Calculations on Mn₂Pd₃Pt₃ in Pmmm, #47 with r2SCAN meta-GGA yield a Mn 3d electron count per atom (filled states) of 5.4, an occupied Mn 3d band centre relative to E_F of -2.96 eV, a Pd 4d electron count per atom (filled states) of 9.3, an occupied Pd 4d band centre relative to E_F of -2.96 eV, a Pt 5d electron count per atom (filled states) of 9.1 and an occupied Pt 5d band centre relative to E_F of -3.19 eV. With r2SCAN meta-GGA, we obtain for Dy2Pt7In16 in Cmmm an unscreened free-carrier plasma energy ħω_p of 4.04 eV, a smallest eigenvalue of the unscreened plasma frequency tensor of 2.72 eV, a lowest plasmon energy of 12.95 eV, a solar energy absorption of an opaque layer of 37 %, a visible light transmittance of a 10 nm film of 20 % and a width of the photon-energy range with hyperbolic dispersion of 0.00 eV. Calculations on BaMn₂Sb₂ in I4/mmm, #139 with r2SCAN+rVV10 yield a shear modulus G of 22.4 GPa, a Young's modulus (Y) of 57.2 GPa, a Poisson's coefficient ν of 0.27, a ρ of 5.91 g/cm³, a bulk modulus −V(∂P/∂V) of 42.1 GPa and a Ranganathan–Ostoja-Starzewski anisotropy index of 0.35. With r2SCAN meta-GGA, we obtain for MgCu₆Ga₆ in Immm, #71 a mean Bader charge on magnesium atoms of 1.63 e, a mean Bader charge on copper atoms of -0.25 e and a mean Bader charge on gallium atoms of -0.02 e.